Relaxed structures from a DFT study of these cases:
- bis(ethylcyclopentadienyl)ruthenium adsorbed on a full inhibitor layer of butyl(dimethylamino)dimethylsilane (bound by SiMe2(nBu)(NMe2) → SiC8H20N* + ½ H2; 1.9 per nm²) on bare Ru(0001)
- the reaction Ru(EtCp)2 → C14H17Ru* + H* (by C-H scission; Ru(EtCp)2 = bis(ethylcyclopentadienyl)ruthenium) at a full inhibitor layer of butyl(dimethylamino)dimethylsilane (bound by SiMe2(nBu)(NMe2) → SiC8H20N* + ½ H2; 1.9 per nm²) on bare Ru(0001)
- bis(ethylcyclopentadienyl)ruthenium adsorbed on a full inhibitor layer of butyl(dimethylamino)dimethylsilane (bound by SiMe2(nBu)(NMe2) → SiC8H20N* + ½ H2; 1.9 per nm²), less one molecule per cell, on bare Ru(0001)
- the reaction Ru(EtCp)2 → C14H17Ru* + H* (by C-H scission; Ru(EtCp)2 = bis(ethylcyclopentadienyl)ruthenium) at a full inhibitor layer of butyl(dimethylamino)dimethylsilane (bound by SiMe2(nBu)(NMe2) → SiC8H20N* + ½ H2; 1.9 per nm²), less one molecule per cell, on bare Ru(0001)

They can include metastable forms and reference structures, such as a clean host or a free molecule. Learned potentials proposed many of the starting structures, and made any amorphous part.

A slab (C38H78N3Ru101Si3), relaxed in r2SCAN+rVV10 with the first 50 atoms held:
223
Lattice="13.485 0 0 -6.7425 11.6784 0 0 0 30" pbc="T T F"
Ru 0 1.557 6
Ru 2.697 1.557 6
Ru 5.394 1.557 6
Ru 8.091 1.557 6
Ru 10.788 1.557 6
Ru -1.349 3.893 6
Ru 1.348 3.893 6
Ru 4.045 3.893 6
Ru 6.742 3.893 6
Ru 9.439 3.893 6
Ru -2.697 6.229 6
Ru 0 6.229 6
Ru 2.697 6.229 6
Ru 5.394 6.229 6
Ru 8.091 6.229 6
Ru -4.046 8.564 6
Ru -1.349 8.564 6
Ru 1.348 8.564 6
Ru 4.045 8.564 6
Ru 6.742 8.564 6
Ru -5.394 10.9 6
Ru -2.697 10.9 6
Ru 0 10.9 6
Ru 2.697 10.9 6
Ru 5.394 10.9 6
Ru 1.348 0.779 8.126
Ru 4.045 0.779 8.126
Ru 6.742 0.779 8.126
Ru 9.439 0.779 8.126
Ru 12.136 0.779 8.126
Ru 0 3.114 8.126
Ru 2.697 3.114 8.126
Ru 5.394 3.114 8.126
Ru 8.091 3.114 8.126
Ru 10.788 3.114 8.126
Ru -1.349 5.45 8.126
Ru 1.348 5.45 8.126
Ru 4.045 5.45 8.126
Ru 6.742 5.45 8.126
Ru 9.439 5.45 8.126
Ru -2.697 7.786 8.126
Ru 0 7.786 8.126
Ru 2.697 7.786 8.126
Ru 5.394 7.786 8.126
Ru 8.091 7.786 8.126
Ru -4.046 10.121 8.126
Ru -1.349 10.121 8.126
Ru 1.348 10.121 8.126
Ru 4.045 10.121 8.126
Ru 6.742 10.121 8.126
Ru 2.694 1.573 10.228
Ru 8.079 1.554 10.236
Ru 10.797 1.557 10.247
Ru 1.35 3.892 10.249
Ru 4.036 3.899 10.242
Ru -2.704 6.233 10.245
Ru 0.002 6.235 10.25
Ru 2.695 6.223 10.244
Ru 5.395 6.229 10.243
Ru -4.052 8.557 10.248
Ru 4.045 8.572 10.248
Ru 0.005 10.896 10.228
Ru 2.689 10.901 10.242
Ru 5.394 10.901 10.25
Ru -0.007 1.551 10.27
Ru 5.392 1.55 10.253
Ru -1.35 3.889 10.255
Ru 6.748 3.899 10.26
Ru 9.443 3.893 10.258
Ru 8.088 6.244 10.266
Ru -1.338 8.566 10.266
Ru 1.339 8.569 10.253
Ru 6.756 8.557 10.257
Ru -5.395 10.898 10.269
Ru -2.678 10.898 10.261
Ru 1.364 0.797 12.32
Ru 4.028 0.797 12.298
Ru 6.751 0.778 12.284
Ru 9.412 0.775 12.287
Ru -0.025 3.127 12.286
Ru 5.421 3.121 12.306
Ru 8.07 3.092 12.295
Ru 10.821 3.127 12.28
Ru -1.338 5.42 12.293
Ru 1.374 5.405 12.281
Ru 4.023 5.442 12.294
Ru 6.728 5.434 12.294
Ru 9.449 5.43 12.338
Ru -2.715 7.767 12.271
Ru 2.703 7.762 12.272
Ru 5.354 7.793 12.309
Ru -4.041 10.107 12.287
Ru 1.324 10.132 12.286
Ru 4.061 10.056 12.299
Ru 6.792 10.12 12.291
Ru 12.109 0.743 12.385
Ru 2.691 3.134 12.388
Ru -0.002 7.779 12.379
Ru -1.354 10.126 12.362
Ru 8.123 7.749 12.464
H 8.063 4.598 13.344
C 2.706 1.753 14.02
H 1.808 1.062 14.225
H 3.604 1.057 14.2
C 4.553 9.168 14.196
H 9.514 0.11 14.337
H 9.962 1.878 14.277
H 5.473 3.588 14.273
H -0.66 5.565 14.339
H 5.394 8.422 14.306
C 8.128 7.34 14.542
C -1.865 10.103 14.455
N 11.577 0.555 14.623
N -0.074 7.586 14.636
H -2.926 9.878 14.632
H 1.602 6.304 14.693
H 3.686 8.691 14.663
H -5.895 10.682 14.748
C 10.162 0.907 14.761
H 10.718 4.222 14.797
H 6.22 6.191 14.784
H -2.007 6.679 14.813
H -1.721 11.138 14.798
H 1.976 8.018 14.886
H -1.36 2.539 15.009
H 4.001 5.621 14.95
C -0.949 6.447 14.957
H 1.427 10.261 14.969
H 8.268 3.165 15.112
C 1.262 7.24 15.151
H -0.084 1.353 15.297
H 0.463 3.411 15.254
C 7.022 6.746 15.255
Si 5.137 10.565 15.276
C 12.339 1.544 15.401
H 5.45 2.174 15.388
C 5.349 3.259 15.355
H -3.609 8.417 15.44
Si -0.688 9.106 15.464
C -4.538 7.894 15.593
C 6.951 10.488 15.619
H 6.774 0.48 15.71
Si 2.735 2.657 15.699
C 10.147 4.223 15.719
H 9.862 1.032 15.806
N 4.105 3.708 15.89
H 6.202 3.728 15.854
C 8.843 3.661 15.883
C 0.819 10.151 15.882
H 1.38 4.684 15.951
C 4.027 5.15 15.957
H -0.794 6.129 15.994
H 7.182 9.487 15.966
C 1.169 3.62 16.061
Ru 8.741 5.809 16.217
H 1.25 7.115 16.246
H -6.272 11.194 16.41
H 12.056 1.519 16.463
H 3.143 5.471 16.506
H 4.905 5.536 16.48
C 0.521 11.535 16.47
C 7.079 7.083 16.647
H 1.434 9.583 16.592
H 8.205 0.37 16.696
H 3.968 0.803 16.742
H 2.249 0.476 16.835
H 3.76 8.369 16.843
H 3.204 10.815 16.84
C 2.996 1.267 16.934
C 8.287 7.819 16.87
C 4.238 10.477 16.938
C 10.532 4.796 16.97
H -2.151 7.687 16.955
C -1.365 8.43 17.093
C 8.431 3.897 17.225
H -2.021 5.284 17.197
C 0.565 3.368 17.449
H 6.346 6.832 17.399
H -0.493 3.654 17.464
C 4.242 9.07 17.537
H -1.325 11.182 17.529
H 5.273 8.715 17.636
H 4.72 11.174 17.638
H 0.585 2.298 17.689
H 7.492 3.603 17.668
H -0.562 7.965 17.677
H -1.775 9.235 17.7
H 5.925 1.94 17.819
C -0.307 11.511 17.752
C 9.475 4.595 17.91
H -4.933 9.647 17.892
H 2.999 1.621 17.968
C -4.821 8.576 18.108
H -3.761 8.435 18.318
H 1.148 5.209 18.385
H 0.112 10.759 18.432
C 6.376 1.178 18.459
H 2.378 3.965 18.452
C 1.298 4.133 18.546
H 7.376 1.519 18.735
H 3.017 6.871 18.724
H 2.523 9.343 18.8
C 3.55 8.967 18.891
H 6.786 8.51 19.199
H -3.059 6.828 19.307
C 7.833 8.229 19.336
H 5.775 1.118 19.37
C 9.521 4.859 19.382
C 3.534 7.538 19.42
H 4.55 7.154 19.543
H 7.865 7.159 19.544
H -1.907 5.523 19.562
H 4.051 9.628 19.607
H 8.529 5.162 19.729
C -2.912 5.872 19.809
C 0.837 3.747 19.943
H 9.727 3.903 19.881
H 1.044 2.693 20.141
H -0.24 3.895 20.057
H 8.204 8.757 20.216
H 3.031 7.466 20.386
H 1.339 4.336 20.713
H -2.947 6.042 20.886

A slab (C38H78N3Ru101Si3), relaxed in r2SCAN+rVV10 with the first 50 atoms held:
223
Lattice="13.485 0 0 -6.7425 11.6784 0 0 0 30" pbc="T T F"
Ru 0 1.557 6
Ru 2.697 1.557 6
Ru 5.394 1.557 6
Ru 8.091 1.557 6
Ru 10.788 1.557 6
Ru -1.349 3.893 6
Ru 1.348 3.893 6
Ru 4.045 3.893 6
Ru 6.742 3.893 6
Ru 9.439 3.893 6
Ru -2.697 6.229 6
Ru 0 6.229 6
Ru 2.697 6.229 6
Ru 5.394 6.229 6
Ru 8.091 6.229 6
Ru -4.046 8.564 6
Ru -1.349 8.564 6
Ru 1.348 8.564 6
Ru 4.045 8.564 6
Ru 6.742 8.564 6
Ru -5.394 10.9 6
Ru -2.697 10.9 6
Ru 0 10.9 6
Ru 2.697 10.9 6
Ru 5.394 10.9 6
Ru 1.348 0.779 8.126
Ru 4.045 0.779 8.126
Ru 6.742 0.779 8.126
Ru 9.439 0.779 8.126
Ru 12.136 0.779 8.126
Ru 0 3.114 8.126
Ru 2.697 3.114 8.126
Ru 5.394 3.114 8.126
Ru 8.091 3.114 8.126
Ru 10.788 3.114 8.126
Ru -1.349 5.45 8.126
Ru 1.348 5.45 8.126
Ru 4.045 5.45 8.126
Ru 6.742 5.45 8.126
Ru 9.439 5.45 8.126
Ru -2.697 7.786 8.126
Ru 0 7.786 8.126
Ru 2.697 7.786 8.126
Ru 5.394 7.786 8.126
Ru 8.091 7.786 8.126
Ru -4.046 10.121 8.126
Ru -1.349 10.121 8.126
Ru 1.348 10.121 8.126
Ru 4.045 10.121 8.126
Ru 6.742 10.121 8.126
Ru 2.691 1.574 10.22
Ru 1.349 3.894 10.247
Ru 4.036 3.897 10.241
Ru 2.688 6.222 10.244
Ru -4.064 8.557 10.238
Ru -1.332 8.562 10.246
Ru 4.044 8.568 10.246
Ru -2.685 10.908 10.242
Ru 0.014 10.896 10.205
Ru 2.696 10.898 10.231
Ru -0.013 1.549 10.278
Ru 5.394 1.554 10.256
Ru 8.087 1.562 10.263
Ru 10.802 1.559 10.258
Ru -1.351 3.892 10.257
Ru 6.744 3.89 10.26
Ru 9.445 3.892 10.258
Ru -2.702 6.22 10.252
Ru 0 6.237 10.265
Ru 5.398 6.226 10.252
Ru 8.095 6.239 10.258
Ru 1.341 8.567 10.257
Ru 6.756 8.558 10.263
Ru -5.396 10.906 10.259
Ru 5.39 10.903 10.259
Ru 1.366 0.803 12.31
Ru 4.029 0.81 12.308
Ru 6.743 0.751 12.304
Ru 9.426 0.771 12.292
Ru -0.031 3.141 12.298
Ru 5.411 3.123 12.303
Ru 8.082 3.109 12.306
Ru 10.818 3.132 12.289
Ru -1.336 5.424 12.289
Ru 1.348 5.42 12.294
Ru 4.027 5.429 12.301
Ru 6.737 5.426 12.288
Ru 9.432 5.431 12.337
Ru -2.694 7.8 12.275
Ru 2.685 7.758 12.277
Ru 5.353 7.799 12.3
Ru 4.057 10.039 12.307
Ru -4.009 10.11 12.286
Ru -1.365 10.104 12.301
Ru 1.331 10.13 12.266
Ru 6.787 10.132 12.298
Ru 12.096 0.746 12.405
Ru 2.697 3.123 12.375
Ru 8.094 7.715 12.412
Ru 0.022 7.801 12.408
H 6.735 2.313 13.383
C 2.718 1.713 13.981
C -2.484 9.373 13.983
H -2.77 8.266 14.132
H 1.808 1.027 14.185
H 3.629 1.024 14.187
H 9.663 1.356 14.214
C 4.563 9.076 14.209
H 5.384 8.302 14.301
H -3.385 9.938 14.346
H 7.619 10.014 14.294
H 4.305 5.334 14.465
H 6.252 5.778 14.522
C 8.018 7.189 14.461
H 2.828 11.239 14.532
N 11.508 0.401 14.708
H -2.5 4.398 14.673
H 3.695 8.61 14.678
C 10.05 0.498 14.827
H 8.658 3.032 14.825
H -0.13 5.902 14.816
N -0.084 8.009 14.766
H 0.663 11.071 14.84
H 5.837 0.08 14.898
H 1.896 7.327 14.966
H 1.713 9.088 14.993
H 11.868 2.425 15.145
H 0.349 3.146 15.09
C 6.958 6.407 15.061
H -1.706 6.662 15.057
Si 5.284 10.438 15.245
C 7.134 10.402 15.215
C -0.642 6.745 15.288
C 1.266 8.149 15.325
Si -1.128 9.416 15.263
H 5.975 3.51 15.364
H 1.207 4.584 15.43
H 2.815 5.5 15.4
H -5.903 11.371 15.423
C 12.11 1.444 15.55
C 3.847 5.174 15.479
C -0.248 11.068 15.451
H -0.296 1.332 15.552
Si 2.685 2.668 15.624
C 9.142 3.554 15.641
C 10.366 4.297 15.559
C 8.683 7.768 15.609
H -3.965 8.439 15.579
H 9.73 0.76 15.845
C 1.061 3.569 15.803
N 3.94 3.813 15.91
Ru 8.733 5.645 16.045
H 7.448 9.703 15.991
C 5.293 3.399 16.22
H 4.371 5.849 16.163
H -0.503 6.686 16.377
H 1.244 8.122 16.426
H 5.308 2.352 16.525
C 6.887 6.64 16.475
H 11.736 1.393 16.583
H 3.687 0.647 16.704
H 7.119 1.025 16.657
C 10.609 4.87 16.845
C 7.968 7.506 16.825
C 0.041 11.673 16.827
C 2.875 1.338 16.948
H 3.374 8.671 16.897
H 1.963 0.738 17.024
C 8.651 3.664 16.971
H 5.695 4 17.044
H -2.392 8.062 16.966
C -1.817 8.989 16.965
H 1.954 10.713 17.045
H -2.038 5.484 17.132
C 4.763 10.315 17.07
C 0.496 3.629 17.226
H -0.554 3.938 17.193
H 6.167 6.224 17.162
H 5.004 8.178 17.253
H -2.481 9.791 17.302
H 4.01 11.073 17.315
H 5.86 0.076 17.414
H 7.745 3.222 17.357
C 4.252 8.938 17.494
H 1.317 5.569 17.616
H 0.495 2.635 17.69
C 9.552 4.481 17.725
H -1.024 8.893 17.712
H 5.642 10.578 17.676
C 1.104 10.987 17.678
H 3.076 1.763 17.934
C 1.271 4.595 18.118
H 8.075 9.214 18.08
H 0.724 10.048 18.094
H 2.312 4.263 18.204
C 8.243 8.13 18.16
H 8.788 1.122 18.38
H -4.181 8.018 18.402
C 8.308 0.233 18.798
H 2.505 7.175 18.766
C 3.88 8.833 18.968
H 4.154 6.681 19.128
H 6.329 7.779 19.112
C 9.52 4.702 19.201
H 3.095 9.561 19.189
C 3.395 7.44 19.342
C 7.385 7.578 19.289
H 7.457 0.571 19.396
H -0.352 5.186 19.428
H 9.906 5.698 19.437
H 7.507 6.5 19.381
C 0.652 4.758 19.498
H 2.279 11.437 19.474
H 11.375 3.631 19.573
H 8.488 4.665 19.558
H 4.738 9.119 19.586
H 9.928 2.643 19.756
C 10.344 3.637 19.93
H 0.562 3.794 20.005
H 1.248 5.415 20.133
H 7.655 8.033 20.244
H 3.142 7.367 20.401
H 10.356 3.816 21.007

A slab (C24H60N3Ru100Si3), relaxed in r2SCAN+rVV10 with the first 50 atoms held:
190
Lattice="13.485 0 0 -6.7425 11.6784 0 0 0 27.5" pbc="T T F"
Ru 0 1.557 6
Ru 2.697 1.557 6
Ru 5.394 1.557 6
Ru 8.091 1.557 6
Ru 10.788 1.557 6
Ru -1.349 3.893 6
Ru 1.348 3.893 6
Ru 4.045 3.893 6
Ru 6.742 3.893 6
Ru 9.439 3.893 6
Ru -2.697 6.229 6
Ru 0 6.229 6
Ru 2.697 6.229 6
Ru 5.394 6.229 6
Ru 8.091 6.229 6
Ru -4.046 8.564 6
Ru -1.349 8.564 6
Ru 1.348 8.564 6
Ru 4.045 8.564 6
Ru 6.742 8.564 6
Ru -5.394 10.9 6
Ru -2.697 10.9 6
Ru 0 10.9 6
Ru 2.697 10.9 6
Ru 5.394 10.9 6
Ru 1.348 0.779 8.126
Ru 4.045 0.779 8.126
Ru 6.742 0.779 8.126
Ru 9.439 0.779 8.126
Ru 12.136 0.779 8.126
Ru 0 3.114 8.126
Ru 2.697 3.114 8.126
Ru 5.394 3.114 8.126
Ru 8.091 3.114 8.126
Ru 10.788 3.114 8.126
Ru -1.349 5.45 8.126
Ru 1.348 5.45 8.126
Ru 4.045 5.45 8.126
Ru 6.742 5.45 8.126
Ru 9.439 5.45 8.126
Ru -2.697 7.786 8.126
Ru 0 7.786 8.126
Ru 2.697 7.786 8.126
Ru 5.394 7.786 8.126
Ru 8.091 7.786 8.126
Ru -4.046 10.121 8.126
Ru -1.349 10.121 8.126
Ru 1.348 10.121 8.126
Ru 4.045 10.121 8.126
Ru 6.742 10.121 8.126
Ru 2.694 1.572 10.226
Ru 4.044 3.896 10.247
Ru 6.748 3.895 10.248
Ru -2.695 6.218 10.243
Ru -4.059 8.558 10.237
Ru -1.334 8.56 10.248
Ru 4.042 8.572 10.242
Ru -2.681 10.908 10.247
Ru 0.008 10.896 10.222
Ru 2.693 10.9 10.24
Ru -0.011 1.552 10.282
Ru 5.399 1.556 10.254
Ru 8.089 1.558 10.26
Ru 10.798 1.555 10.262
Ru -1.352 3.891 10.26
Ru 1.349 3.893 10.251
Ru 9.439 3.886 10.253
Ru -0.001 6.237 10.264
Ru 2.695 6.225 10.252
Ru 5.399 6.225 10.255
Ru 8.092 6.229 10.25
Ru 1.338 8.564 10.263
Ru 6.745 8.558 10.257
Ru -5.395 10.915 10.257
Ru 5.39 10.904 10.262
Ru 1.377 0.812 12.322
Ru 4.056 0.814 12.316
Ru 6.752 0.768 12.291
Ru 9.408 0.774 12.295
Ru -0.031 3.14 12.3
Ru 5.445 3.122 12.289
Ru 8.082 3.113 12.301
Ru 10.793 3.14 12.301
Ru -1.349 5.414 12.3
Ru 1.36 5.417 12.296
Ru 4.038 5.432 12.309
Ru 6.772 5.45 12.299
Ru 9.435 5.429 12.302
Ru 8.076 7.737 12.29
Ru -2.736 7.792 12.288
Ru 2.687 7.762 12.285
Ru 5.372 7.788 12.327
Ru -4.006 10.11 12.28
Ru -1.371 10.089 12.318
Ru 1.325 10.133 12.282
Ru 4.053 10.051 12.313
Ru 6.786 10.124 12.3
Ru 12.094 0.754 12.412
Ru 2.708 3.131 12.378
Ru 0.008 7.781 12.415
C 2.779 1.733 13.995
C -2.551 9.33 13.997
H -5.763 10.114 14.14
H 3.691 1.038 14.191
H 1.876 1.052 14.22
H -2.92 8.247 14.165
C 4.495 9.071 14.189
H 5.264 8.232 14.292
H -3.405 9.931 14.403
H 9.615 0.013 14.461
H 4.674 5.283 14.511
N 11.683 0.423 14.734
H 10.026 1.741 14.726
H 3.6 8.67 14.674
H 6.061 3.111 14.847
H -0.298 5.728 14.81
N -0.187 7.837 14.771
H -1.866 6.528 14.906
H 1.763 7.056 14.936
H 0.737 10.812 14.884
C 10.264 0.712 15.019
H -0.772 11.627 14.98
H 0.588 3.418 15.088
H 1.65 8.816 15.096
C 7.187 10.126 15.121
H -1.287 2.398 15.226
C -0.827 6.585 15.237
Si 5.343 10.388 15.192
H 0.049 1.247 15.327
Si -1.177 9.284 15.265
H 1.569 4.794 15.403
C 1.165 7.876 15.354
C 12.474 1.384 15.527
C -0.173 10.861 15.498
Si 2.851 2.728 15.625
C 4.373 5.084 15.573
H 7.395 9.143 15.559
H -5.768 10.883 15.706
C 5.57 3.027 15.836
C 1.328 3.802 15.799
H 3.434 5.604 15.757
N 4.276 3.679 15.864
H 10.028 0.6 16.087
H 5.471 1.964 16.063
H 5.153 5.547 16.19
H -0.793 6.512 16.333
H 1.132 7.77 16.448
H 12.282 1.27 16.604
H 6.247 3.475 16.575
H 3.661 0.662 16.777
H 7.327 0.682 16.826
H -2.736 8.088 16.808
C -2.005 8.893 16.911
C 0.169 11.348 16.909
H 1.925 0.855 16.985
C 2.874 1.399 16.962
H 5.666 8.116 16.964
H 3.928 8.272 16.98
C 4.961 10.172 17.038
H 2.034 10.293 17.024
C 0.741 3.921 17.207
H -0.267 4.352 17.158
H -2.548 9.783 17.247
C 4.844 8.69 17.415
H 4.064 10.704 17.368
H -0.742 11.451 17.511
H 5.793 10.621 17.596
H 0.618 2.927 17.654
H 1.682 5.783 17.699
H -1.309 8.619 17.708
C 1.172 10.491 17.671
H 0.738 9.513 17.898
H 3.039 1.824 17.955
H 2.622 4.379 18.149
C 1.6 4.777 18.131
H 8.866 0.435 18.75
H 5.555 6.383 18.826
H 3.801 6.528 18.822
C 4.841 8.428 18.917
C 1.632 11.159 18.959
C 4.718 6.947 19.245
H 5.759 8.835 19.354
H 4.014 8.982 19.375
C 1.049 4.865 19.546
H 0.038 5.28 19.547
H 2.335 10.537 19.513
H 0.782 11.366 19.615
H 0.998 3.875 20.007
H 1.671 5.497 20.183
H 4.702 6.77 20.322

A slab (C38H78N3Ru101Si3), relaxed in r2SCAN+rVV10 with the first 50 atoms held:
223
Lattice="13.485 0 0 -6.7425 11.6784 0 0 0 30" pbc="T T F"
Ru 0 1.557 6
Ru 2.697 1.557 6
Ru 5.394 1.557 6
Ru 8.091 1.557 6
Ru 10.788 1.557 6
Ru -1.349 3.893 6
Ru 1.348 3.893 6
Ru 4.045 3.893 6
Ru 6.742 3.893 6
Ru 9.439 3.893 6
Ru -2.697 6.229 6
Ru 0 6.229 6
Ru 2.697 6.229 6
Ru 5.394 6.229 6
Ru 8.091 6.229 6
Ru -4.046 8.564 6
Ru -1.349 8.564 6
Ru 1.348 8.564 6
Ru 4.045 8.564 6
Ru 6.742 8.564 6
Ru -5.394 10.9 6
Ru -2.697 10.9 6
Ru 0 10.9 6
Ru 2.697 10.9 6
Ru 5.394 10.9 6
Ru 1.348 0.779 8.126
Ru 4.045 0.779 8.126
Ru 6.742 0.779 8.126
Ru 9.439 0.779 8.126
Ru 12.136 0.779 8.126
Ru 0 3.114 8.126
Ru 2.697 3.114 8.126
Ru 5.394 3.114 8.126
Ru 8.091 3.114 8.126
Ru 10.788 3.114 8.126
Ru -1.349 5.45 8.126
Ru 1.348 5.45 8.126
Ru 4.045 5.45 8.126
Ru 6.742 5.45 8.126
Ru 9.439 5.45 8.126
Ru -2.697 7.786 8.126
Ru 0 7.786 8.126
Ru 2.697 7.786 8.126
Ru 5.394 7.786 8.126
Ru 8.091 7.786 8.126
Ru -4.046 10.121 8.126
Ru -1.349 10.121 8.126
Ru 1.348 10.121 8.126
Ru 4.045 10.121 8.126
Ru 6.742 10.121 8.126
Ru 10.795 1.543 10.24
Ru -0.001 1.555 10.245
Ru 8.093 1.557 10.247
Ru -1.344 3.896 10.246
Ru 4.046 3.891 10.224
Ru 6.722 3.879 10.245
Ru 2.694 6.23 10.244
Ru 5.384 6.231 10.235
Ru 8.098 6.236 10.241
Ru 1.344 8.57 10.248
Ru 0.004 10.894 10.246
Ru 2.699 1.556 10.251
Ru 5.381 1.57 10.251
Ru 1.352 3.895 10.252
Ru 9.432 3.893 10.268
Ru -2.699 6.219 10.256
Ru -0.002 6.235 10.251
Ru -4.063 8.552 10.257
Ru -1.337 8.561 10.258
Ru 4.046 8.578 10.257
Ru 6.755 8.563 10.26
Ru -5.394 10.9 10.261
Ru -2.68 10.896 10.265
Ru 2.712 10.893 10.257
Ru 5.391 10.904 10.278
Ru 6.736 0.747 12.285
Ru 1.389 0.786 12.279
Ru 4.019 0.782 12.299
Ru 9.399 0.769 12.275
Ru 0.033 3.141 12.28
Ru 2.71 3.106 12.294
Ru 8.082 3.065 12.275
Ru 10.788 3.116 12.275
Ru -1.344 5.426 12.281
Ru 1.37 5.44 12.274
Ru 6.709 5.445 12.296
Ru 9.457 5.433 12.333
Ru 4.036 5.465 12.276
Ru -2.696 7.794 12.296
Ru 2.725 7.758 12.283
Ru 5.362 7.791 12.274
Ru -4.042 10.14 12.307
Ru 1.341 10.147 12.289
Ru 6.766 10.113 12.3
Ru 12.149 0.827 12.376
Ru 5.411 3.098 12.397
Ru 0.053 7.769 12.39
Ru 8.058 7.771 12.427
Ru -1.378 10.079 12.359
Ru 4.06 10.137 12.4
H 6.715 5.42 14.095
C 7.726 6.019 14.128
C -2.375 9.199 14.106
H -2.803 8.129 14.189
H 10.942 3.008 14.385
H 9.236 4.344 14.447
C 6.033 2.856 14.471
H -0.21 3.02 14.511
H -3.191 9.81 14.544
H -5.854 11.061 14.543
N 12.116 1.254 14.623
H 6.113 1.768 14.647
H 3.155 4.392 14.636
H 0.298 5.599 14.649
C 4.076 10.252 14.584
H 7.056 3.236 14.66
H -1.37 6.186 14.721
N 0.126 7.693 14.669
H 0.735 1.54 14.816
H 10.008 1.524 14.799
C 8.841 5.305 14.769
H 2.131 7.044 14.777
C 7.611 7.278 14.821
H 5.118 6.102 14.929
H 6.674 7.812 14.851
H 1.919 8.796 14.938
H 4.217 9.217 14.924
H 3.069 10.549 14.906
C -0.203 2.045 15.041
C 10.945 2.061 14.975
H 2.905 2.717 15.007
H 0.861 10.745 15.001
C -0.353 6.363 15.091
C 1.495 7.832 15.207
Si -0.94 9.037 15.276
H 7.132 9.63 15.401
C 7.073 10.713 15.425
Si 5.314 11.31 15.44
H -0.665 11.434 15.431
C 3.182 3.679 15.478
C 9.463 6.198 15.696
C 0.006 10.6 15.674
Si 4.993 3.424 15.923
H 1.149 4.152 15.936
C 8.577 7.291 15.895
H 11.005 2.384 16.022
H -3.001 6.134 16.035
C 4.996 6.14 16.014
H -0.252 2.274 16.115
H -0.329 6.249 16.184
H 3.919 6.19 16.215
H 1.502 7.72 16.304
H -5.88 11.064 16.315
H 5.449 7.056 16.393
C 2.096 4.085 16.48
H -4.474 9.309 16.465
N 5.608 4.976 16.691
H 4.303 1.27 16.775
H 2.277 5.103 16.847
H -2.077 7.526 16.909
C -4.716 8.35 16.934
H 2.303 11.625 16.868
H 7.715 1.051 17.041
H 9.184 2.377 16.984
Ru 8.184 5.085 16.969
C -1.457 8.412 16.978
H 4.54 8.936 17.149
C 0.429 10.67 17.141
C 11.676 0.101 17.249
C 4.995 2.018 17.18
H 10.735 0.653 17.278
H 5.962 1.529 17.268
H 1.739 2.14 17.343
H 6.671 8.774 17.335
C 8.129 0.122 17.437
H 10.935 4.393 17.391
H 12.441 0.839 17.531
H -3.858 8.077 17.538
H -2.019 9.175 17.518
H 0.905 9.734 17.454
C 9.037 3.222 17.631
H -0.582 8.16 17.583
H 3.086 9.746 17.643
C 1.871 3.175 17.683
C 9.955 4.297 17.839
H -0.456 10.776 17.777
H -0.249 3.61 17.893
C 7.581 8.509 17.871
C 4.08 9.456 17.995
C 5.15 5.087 18.094
H 4.64 2.271 18.179
H 4.054 5.098 18.153
H 2.753 3.169 18.328
C 4.896 10.698 18.337
C 7.892 3.473 18.432
H 7.395 7.564 18.39
H 7.026 2.837 18.487
C 0.662 3.618 18.5
H 5.514 6.025 18.517
H 7.774 9.287 18.614
H 5.914 10.388 18.579
H 5.514 4.266 18.703
C 9.372 5.226 18.769
H -2.674 6.799 18.782
C 8.423 0.24 18.925
H 0.796 4.64 18.867
H 3.396 7.603 18.912
H 9.195 0.979 19.146
C 8.085 4.71 19.122
C 3.955 8.504 19.175
H 2.009 10.956 19.326
H 4.495 11.133 19.261
H 0.49 2.971 19.363
H 7.521 0.529 19.473
C -3.404 6.345 19.455
H 4.942 8.193 19.53
H 9.368 7.127 19.732
H 7.413 5.162 19.836
H 3.443 8.984 20.014
H -1.944 5.07 20.435
C -2.676 5.834 20.703
H -2.152 6.648 21.205
H 10.107 5.388 21.41
